Simulation summary

At the GGA-PBEsol level, MgZn7O8 in Pm, monoclinic shows a mean electron mass of 0.16 electron masses. According to GGA-PBEsol, Ga3YN4 in Cm has a mean electron mass of 0.16 electron masses. According to GGA-PBEsol, SnSi3C4 in P-43m, cubic (+1% biaxial strain in the (111) plane) has a mean electron mass of 0.59 electron masses. According to r2SCAN+rVV10, B2NP in P-6m2 has a mean electron mass of 0.27 electron masses. At the r²SCAN level, BiAlO3 in R3m (+3% biaxial strain in the (0001) plane, other dimensions held) shows a mean electron mass of 0.35 electron masses. At the LDA level, Al2PAs in R3m, rhombohedral shows a mean electron mass of 0.31 electron masses. At the r²SCAN level, Cu2Se in Pn-3m, cubic (at 1.5 GPa) shows a mean electron mass of 0.26 electron masses. According to r²SCAN, an atomically thin sheet of CdMnCl4 has a mean electron mass of 0.83 electron masses. At the r²SCAN level, AlTaO4 in P-4m2, tetragonal (at 4 GPa) (remark: doubtful) shows a mean electron mass of 0.87 electron masses. According to GGA-PBEsol, Ga5AlN6 in Cm, monoclinic (+2.4% biaxial strain in the (010) plane) has a mean electron mass of 0.17 electron masses. According to GGA-PBEsol, GeSi2N4 in P2_1/m, monoclinic (+2% uniaxial strain along [010], other dimensions held) has a mean electron mass of 0.41 electron masses. According to GGA-PBEsol, Ga2AlP2As in P3m1, trigonal (-3.6% biaxial strain in the (0001) plane, other dimensions held) has a mean electron mass of 0.34 electron masses. At the GGA-PBEsol level, wurtzite GaP in P63mc (+1.5% biaxial strain in the (0001) plane, other dimensions held) shows a mean electron mass of 0.17 electron masses. As measured, GaP (F-43m) has an electron mass of 0.25 m_e (n-type, cyclotron mass, B along [100], pulsed-field cyclotron resonance). According to r²SCAN, Si3GeO8 in Pmmm, orthorhombic (+1.5% uniaxial strain along [100], other dimensions held) has a mean electron mass of 0.43 electron masses. According to rev-vdW-DF2, Sn2OF2 in C2/m, monoclinic (+1% biaxial strain in the (001) plane, other dimensions held) has a mean electron mass of 0.63 electron masses. According to GGA-PBEsol, K4SnO4 in P-1, triclinic (-1% biaxial strain in the (001) plane) has a mean electron mass of 0.45 electron masses.